Computed values

* zircon-type CrLuO₄: r2SCAN magnetic moment 0.17 μB per atom
* UBiTe [P4/nmm], neutral U vacancy, 24-atom cell: HSE06 total magnetic moment per cell 17.58 Bohr magnetons, maximum atom-resolved spin moment 2.658 Bohr magnetons
* beta-TaNO [P21/c], (100) surface, 14.7 Å film: r2SCAN IP 7.06 eV
* Hf5In2, (100) film, about 13 Å thick ({211} on the underlying cubic axes): HSE06 computed band-gap energy 0.00 eV